| formula | case | theory | remark | initial-state ΔBE(In 1s) vs. the In mean in the defect-free film [eV] | ΔE<sub>B</sub>(In 1s, initial state) with respect to the same site in the defect-free cell [eV] |
|---|---|---|---|---|---|
| low-density amorphous structure of InGaZnO<sub>4</sub> at 5.53 grams per cubic centimetre | In atom (bonded to 5 O; 3.98 Å from the defect) at an O vacancy holding two H (charge +2; as one H on metal and a hydroxyl; the missing O was bonded to 1 In and 2 Ga; nearest metals Ga at 1.7 Å, In at 2.2 Å, Ga at 2.5 Å, Zn at 3.0 Å and Ga at 3.5 Å) | DFT (r2SCAN) | not checked against measurements; a learned potential made the glass; without the cell's charged background, about 0.2 eV higher per unit of positive charge; with the core hole its sign may differ | -0.18 | 0.10 |